DFT results

Crystal & Space group & Method & Result \\
\hline
ordered Ta$_{0.5}$Nb$_{0.5}$Se$_3$ & Pm & rev-vdW-DF2 & calculated density 7.26 g/cm^3; E$_{hull}$ (compound itself excluded from the hull) 32 meV per atom; N(E$_F$) 0.30 per eV per atom \\
La$_9$Sc$_7$O$_{24}$ & P$\bar{1}$ & r²SCAN & calculated density 5.85 g/cm^3; E$_{hull}$ (compound itself excluded from the hull) 42 meV per atom; cohesive energy per atom 7.07 eV per atom \\